{"compound": "the reaction Rh(MeCp)(chd)* → Rh(cyclo[CH2CHCHCHCHCH])(MeCp)* + H* on Rh(100)", "system": "chd: 1,3-cyclohexadiene", "method": "rev-vdW-DF2", "remark": "a lower path, on which other bonds change too, may exist", "carbon-hydrogen distance in the activated complex (bond being broken) [Å]": 1.42, "magnitude of the TS imaginary frequency with the slab atoms held fixed [cm⁻¹]": 757, "q_ads(TS), net Bader charge [e]": 0.07, "zero-point energy correction to the forward activation energy [eV]": -0.15}
{"compound": "reaction Ru(cymene)(chd)* → Ru(cyclo[C(CH(CH3)2)CHCHC(CH2)CHCH])(chd)* + H* on Ru(0001) precovered with 7.5 O per nm²", "system": "1.59 nm² cell, chd: 1,3-cyclohexadiene, cymene: p-cymene", "method": "rev-vdW-DF2", "carbon-hydrogen distance in the activated complex (bond being broken) [Å]": 1.57, "magnitude of the TS imaginary frequency with the slab atoms held fixed [cm⁻¹]": 945, "q_ads(TS), net Bader charge [e]": 0.24, "zero-point energy correction to the forward activation energy [eV]": -0.19}
{"compound": "the reaction CH3C* → CH2C* + H* on Al/Cu-terminated θ-CuAl2(101)", "method": "rev-vdW-DF2", "carbon-hydrogen distance in the activated complex (bond being broken) [Å]": 1.53, "magnitude of the TS imaginary frequency with the slab atoms held fixed [cm⁻¹]": 1040, "q_ads(TS), net Bader charge [e]": -1.75, "zero-point energy correction to the forward activation energy [eV]": -0.15}
{"compound": "surface reaction CH3OH* → CH2OH* + H* on the (211) face of iridium at an initial methylcyclopentadienyl (MeCp) coverage of 1.6 nm⁻²", "system": "1.82 nm² cell", "method": "rev-vdW-DF2", "carbon-hydrogen distance in the activated complex (bond being broken) [Å]": 1.39, "magnitude of the TS imaginary frequency with the slab atoms held fixed [cm⁻¹]": 694, "q_ads(TS), net Bader charge [e]": 0.02, "zero-point energy correction to the forward activation energy [eV]": -0.13}